Calculated properties

low-cristobalite SiO2(101) surface with 4.9 F per 100 Å², etch step (*O)3SiF + CF2(g) → (*O)2SiF-CF2-*O (CF2 inserting into the Si-O back bond), cell area 1.63 nm² by r2SCAN+rVV10 (remark: charges from the smooth valence density) -> transition-state Bader charge summed over all atoms of the incoming gas -0.17 e, summed Bader partial charge of the atoms supplied by the gas (after reaction, before product desorption) -0.11 e
bare anatase TiO2(101), etch step COF2(g) → COF (on 1 O and 1 Ti) + F (on 1 Ti) (COF2 breaking its C-F bond), 1.16 nm² cell by r2SCAN+rVV10 (remark: the saddle covers only a later part of the step; charges from the smooth valence density) -> transition-state Bader charge summed over all atoms of the incoming gas -0.15 e
a-Al2O3 with 7.2 F atoms/nm², etch step *AlF + HCl(g) → *AlF-Cl + H (on 1 O) (HCl splitting its H-Cl bond), at a site with one Al that starts bonded to F at 1.78, O at 1.80, O at 1.88, O at 1.88 and O at 1.88 Å, 1.11 nm² cell by r2SCAN+rVV10 (remark: a surface atom is also pulled from its site; one patch of a glass that a learned potential made; one site of one small amorphous model; the surface is metastable, as it has a lower form; charges from the smooth valence density) -> summed Bader partial charge of the atoms supplied by the gas (after reaction, before product desorption) -0.13 e
AlN(10-10) (clean surface), etch step HBr(g) → Br (on 1 Al) + H (on 1 N) (HBr splitting its H-Br bond, starting over Al and N), cell area 0.93 nm² by r2SCAN+rVV10 (remark: charges from the smooth valence density) -> summed Bader partial charge of the atoms supplied by the gas (after reaction, before product desorption) -0.39 e
hydroxylated β-Ga2O3(010), with 5.8 terminal OH and 5.8 bridging OH per nm², etch step HCl(g) → Cl (on 1 Ga) + H (on 1 OH) (HCl splitting its H-Cl bond, starting over Ga and O), cell area 1.37 nm² by r2SCAN+rVV10 (remark: charges from the smooth valence density) -> summed Bader partial charge of the atoms supplied by the gas (after reaction, before product desorption) 0.02 e
fluorinated monoclinic ZrO2(-111), with 18.0 F per nm², etch step *ZrF4 + HF(g) → *ZrF4-F + H (on 1 O) (HF splitting its H-F bond), at a site with one Zr that starts bonded to O at 1.97, O at 1.99, O at 2.24, F at 2.02, F at 2.07, F at 2.16 and F at 2.36 Å, 1.33 nm² cell by r2SCAN+rVV10 (remark: the product is barely a minimum; the surface is metastable, as it has a lower form; charges from the smooth valence density) -> summed Bader partial charge of the atoms supplied by the gas (after reaction, before product desorption) 0.05 e
H/4H-SiC(0001) at a coverage of one H on every surface Si site, etch step F2(g) → F (on the site's neighbour H) + F (on the site's own Si), with the surface's Si-H parted, which frees HF (the first reaction of F2 near the Si-C back bond of (*C)3SiH), cell area 0.98 nm² by r2SCAN+rVV10 (remark: on the hexagonally stacked one of this polytype's two terraces; charges from the smooth valence density) -> summed Bader partial charge of the atoms supplied by the gas (after reaction, before product desorption) -1.64 e
clean bixbyite In2O3(111) surface, etch step F2(g) → F (on 1 In and 1 O) + F (on 2 In) (F2 breaking its F-F bond), cell area 1.78 nm² by r2SCAN+rVV10 (remark: charges from the smooth valence density) -> summed Bader partial charge of the atoms supplied by the gas (after reaction, before product desorption) -1.07 e
pristine β-Si3N4(10-10), etch step HF(g) → F (on 1 Si) + H (on 1 N), with the surface's N-Si parted (HF splitting its H-F bond, starting over Si and N), cell area 1.32 nm² by r2SCAN+rVV10 (remark: charges from the smooth valence density) -> transition-state Bader charge summed over all atoms of the incoming gas -0.08 e
fluorinated wurtzite ZnO(0001), with 5.6 bridging F per nm², etch step *ZnF + HCl(g) → *ZnF-Cl + H (on 1 F) (HCl splitting its H-Cl bond), at a site with one O that starts bonded to Zn at 1.94, Zn at 2.01, Zn at 2.04 and Zn at 2.05 Å, 1.08 nm² cell by r2SCAN+rVV10 (remark: the polar slab has an unscreened field; charges from the smooth valence density) -> summed Bader partial charge of the atoms supplied by the gas (after reaction, before product desorption) 0.11 e
GaN(10-10) (clean surface), etch step CH2F2(g) → CH2F (on 1 N) + F (on 1 Ga) (CH2F2 breaking its C-F bond), cell area 0.99 nm² by r2SCAN+rVV10 (remark: charges from the smooth valence density) -> transition-state Bader charge summed over all atoms of the incoming gas -0.18 e, summed Bader partial charge of the atoms supplied by the gas (after reaction, before product desorption) -0.42 e
MgO(100) (clean surface), etch step Br2(g) → Br (on 1 Mg) + Br (on 1 O) (Br2 breaking its Br-Br bond), cell area 1.41 nm² by r2SCAN+rVV10 (remark: charges from the smooth valence density) -> transition-state Bader charge summed over all atoms of the incoming gas -0.67 e
clean a-InGaZnO4 slab, reaction BCl3 → BCl2* + Cl* (dissociative adsorption), cell area 1.16 nm² by r2SCAN+rVV10 (remark: one patch of a glass that a learned potential made; charges from the smooth valence density) -> total Bader charge of the atoms that came from the gas (with the products adsorbed) 0.21 e
monolayer h-BN, etch step ClF3(g) → ClF2 (near the surface, with no covalent bond to it) + F (on 1 B), where the ClF2 is held as an anion (ClF3 breaking its Cl-F bond), cell area 1.35 nm² by r2SCAN+rVV10 (remark: charges from the smooth valence density) -> transition-state Bader charge summed over all atoms of the incoming gas -0.65 e, summed Bader partial charge of the atoms supplied by the gas (after reaction, before product desorption) -1.27 e
bare amorphous HfO2, reaction MoO2Cl2 → MoO2Cl* + Cl* (dissociative adsorption), 1.19 nm² cell by r2SCAN+rVV10 (remark: one patch of a glass that a learned potential made; charges from the smooth valence density) -> total Bader charge of the atoms that came from the gas (with the products adsorbed) -0.32 e
monolayer MoS2, with one top S in 16 missing, etch step SOCl2(g) → Cl (on 3 Mo) + SOCl (near the surface, with no covalent bond to it) (SOCl2 breaking its S-Cl bond), 1.40 nm² cell by r2SCAN+rVV10 (remark: charges from the smooth valence density) -> transition-state Bader charge summed over all atoms of the incoming gas -0.29 e